Simulation summary

amorphous Si3N4 surface with 4.3 NH2 nm⁻² and 4.3 NH nm⁻², reaction N-H* + Ru(tmm)(CO)3 → N-Ru(CO)3(tmm·H)* (Ru(tmm)(CO)3 = tricarbonyl(trimethylenemethane)ruthenium) at a full inhibitor layer of pivalic acid (bound by tBuCOOH + NH2* → C5H9O2* + NH3; 3.4 per nm²), less one molecule per cell,, surface cell area 1.16 nm²
functional: r2SCAN+rVV10
remark: not checked against measurements; from a constrained structure, not a true saddle; its edge-sharing tetrahedra may be unusually reactive; one patch of a glass that a learned potential made; the slab has a lower form
apparent barrier (transition state vs. separated reactants): 1.42 eV
activation energy from the adsorbed state: 2.14 eV
ΔETS = ETS(with inhibitor) − ETS(without inhibitor), best site on each surface: 1.04 eV

amorphous HfO2 with 6.7 OH per nm², reaction [C2H5O]* + HfCl4 → Cl* + [C2H5O]HfCl3 at a full inhibitor layer of ethanol (bound by EtOH + OH* → C2H5O* + H2O; 5.9 per nm²), less one molecule per cell,, 1.19 nm² cell
functional: ωB97M-V//r2SCAN+rVV10
remark: not checked against measurements; from a constrained structure, not a true saddle; one patch of a glass that a learned potential made; the top may be a constrained point on the way into the layer
apparent barrier (transition state vs. separated reactants): -0.59 eV

methylated amorphous SiO2 (a model of SiOCH), with 2.8 Si-CH3 and 1.4 OH per nm², reaction [C5H9O2]* + Ru(tmm)(CO)3 → [C5H9O2]Ru(tmm)(CO)2* + CO (Ru(tmm)(CO)3 = tricarbonyl(trimethylenemethane)ruthenium) at a full inhibitor layer of pivalic acid (bound by tBuCOOH + OH* → C5H9O2* + H2O; 0.7 per nm²), 1.45 nm² cell
functional: optB88-vdW//r2SCAN+rVV10
remark: not checked against measurements; an unconfirmed saddle; one patch of a glass that a learned potential made; the slab may have a lower form
apparent barrier (transition state vs. separated reactants): 1.27 eV
activation energy from the adsorbed state: 2.03 eV

amorphous Al2O3 with 7.2 OH per nm², reaction [C2H3O2]* + Hf(NMe2)4 → NMe2* + [C2H3O2]Hf(NMe2)3* (Hf(NMe2)4 = tetrakis(dimethylamido)hafnium) at a full inhibitor layer of acetic acid (bound by AcOH + OH* → C2H3O2* + H2O; 5.4 per nm²), less one molecule per cell,, 1.11 nm² cell
functional: ωB97M-V//r2SCAN+rVV10
remark: not checked against measurements; one patch of a glass that a learned potential made; the reference layer relaxed to a lower form; the slab has a lower form
apparent barrier (transition state vs. separated reactants): 0.46 eV
activation energy from the adsorbed state: 1.55 eV

pristine Ru(0001), reaction Hf(OtBu)4 → Hf(OtBu)3* + OtBu* (Hf(OtBu)4 = tetrakis(tert-butoxo)hafnium) at a full inhibitor layer of butanal (bound by butanal → C4H7O* + ½ H2; 3.8 per nm²), less one molecule per cell,, surface cell area 1.57 nm²
functional: r2SCAN+rVV10
remark: not checked against measurements; an unconfirmed saddle; the inhibitors move aside, over an unknown barrier
apparent barrier (transition state vs. separated reactants): 0.92 eV
activation energy from the adsorbed state: 2.18 eV
ΔETS = ETS(with inhibitor) − ETS(without inhibitor), best site on each surface: 3.36 eV

pristine W(110), reaction HfCp(OMe)3 → C8H13HfO3* + H* (by C-H scission; HfCp(OMe)3 = (cyclopentadienyl)trimethoxohafnium) at a full inhibitor layer of acetic acid (bound by AcOH → C2H3O2* + ½ H2; 7.4 per nm²), surface cell area 1.48 nm²
functional: r2SCAN+rVV10
remark: not checked against measurements; the inhibitors move aside, over an unknown barrier
apparent barrier (transition state vs. separated reactants): 2.34 eV
activation energy from the adsorbed state: 2.92 eV
ΔETS = ETS(with inhibitor) − ETS(without inhibitor), best site on each surface: 5.63 eV
reaction energy to the adsorbed products, relative to the separated reactants: 1.86 eV